Q: What does r²SCAN+rVV10 with HSE06 band edges give for substitutional vanadium on the Mg site in B4 MgSe?
A: The (+2/+1) double donor level above the valence band is 0.05 eV, the (+2/+1) double donor level below the conduction band is 3.63 eV, the (+1/0) donor level above the valence band is 1.98 eV and the (+1/0) donor level below the conduction band is 1.70 eV.

Task: estimate the DD-RSH-CAM result for substitutional La on the Ca site in SrCa₂BiN (space group P4/mmm, tetragonal).
Answer: (+1/0) donor level above the valence band 0.83 eV and (+1/0) donor level below the conduction band 0.00 eV

Q: What does r²SCAN with HSE06 band edges give for substitutional N on the O site in ScAlCO (space group P6₃mc, hexagonal)?
A: The (0/-1) acceptor level above the valence band is 0.04 eV and the (0/-1) acceptor level below the conduction band is 2.14 eV.

Task: estimate the r²SCAN+rVV10 with HSE06 band edges result for substitutional F on the S site in Sr₃Te₂S (space group I4/mmm, tetragonal) (remark: further charges may be stable).
Answer: (+1/0) donor level above the valence band 2.21 eV and (+1/0) donor level below the conduction band 0.29 eV

Q: What does r²SCAN with HSE06 band edges give for a Mo-on-Al antisite defect in Al₂MoO₆ (space group P4₂/mnm, tetragonal) (remark: further charges may be stable; Its formation energy is below zero at every Fermi level, so either the crystal takes up this defect in bulk, or a competing phase that would limit it isn't listed)?
A: The (+3/+2) triple donor level above the valence band is 1.26 eV and the (+3/+2) triple donor level below the conduction band is 0.94 eV.

Q: What does r²SCAN with HSE06 band edges give for H in an interstitial position in K₄Er₃ScO₈ (space group R3̄m, rhombohedral) (remark: 4f levels left out)?
A: The (+1/-1) transition level above the valence band is 3.62 eV and the (+1/-1) transition level below the conduction band is 1.88 eV.

Task: estimate the HSE06 hybrid DFT result for N on As's site next to interstitial Li in zinc-blende GaAs (space group F-43m) (remark: the host may rearrange around N_As–Li_i(-1)).
Answer: (+1/-1) transition level above the valence band 1.19 eV and (+1/-1) transition level below the conduction band 0.16 eV

Task: estimate the DD-RSH-CAM result for an O vacancy defect in beta-MgMoO₄ (8j, frac. coords. 0.14 0.36 0.61).
Answer: (+2/+1) double donor level above the valence band 4.03 eV, (+2/+1) double donor level below the conduction band 3.16 eV, (+1/0) donor level above the valence band 4.95 eV and (+1/0) donor level below the conduction band 2.24 eV

Task: estimate the r²SCAN with HSE06 band edges result for F on Se's site in Al2GeSe (space group I-42d).
Answer: (+1/-1) transition level above the valence band 1.05 eV and (+1/-1) transition level below the conduction band 0.76 eV

Q: What does HSE06 hybrid DFT give for a S-on-F antisite defect in BaAuSF (space group Cmme, orthorhombic) (remark: further charges may be stable)?
A: The (0/-1) acceptor level above the valence band is 0.05 eV and the (0/-1) acceptor level below the conduction band is 2.31 eV.

Task: estimate the r2SCAN meta-GGA result for the Sr-vacancy pair (Sr_Zr–Vac_O) in m-ZrO₂ (remark: at or just beyond a band edge in HSE06).
Answer: (-2/-3) triple acceptor level above the valence band 4.41 eV

Task: estimate the DD-RSH-CAM result for H in an interstitial position in AgTaO₃ (space group R3̄c, rhombohedral).
Answer: (+1/-1) transition level above the valence band 4.06 eV and (+1/-1) transition level below the conduction band 0.19 eV

Task: estimate the PBE0 result for the Zr-vacancy pair (Zr_Al–Vac_Al) in wurtzite AlN.
Answer: (+2/+1) double donor level above the valence band 0.47 eV, (+1/0) donor level above the valence band 1.39 eV, (0/-1) acceptor level above the valence band 2.38 eV and (-1/-2) double acceptor level above the valence band 2.80 eV

Q: What does r²SCAN with HSE06 band edges give for substitutional Br on the Se site in SrCuSeF (space group P4/nmm, tetragonal)?
A: The (+1/-1) transition level above the valence band is 2.04 eV and the (+1/-1) transition level below the conduction band is 0.45 eV.

Task: estimate the r²SCAN+rVV10 with HSE06 band edges result for a Se vacancy defect in Ge₃As₂Se₆ (space group R3̄m, rhombohedral) (6c site (0, 0, 0.19)) (remark: further charges may be stable).
Answer: (+2/0) transition level above the valence band 0.03 eV and (+2/0) transition level below the conduction band 0.54 eV

Q: What does PBE0 give for the B-F pair (B_Mg–F_O) in MgO (space group Fm3̄m, cubic) (remark: B_Mg–F_O(-2) can rearrange into a lower defect; B_Mg–F_O can rearrange into a lower defect; at or just beyond a band edge in HSE06)?
A: The (-1/-2) double acceptor level above the valence band is 6.99 eV and the (-1/-2) double acceptor level below the conduction band is 0.29 eV.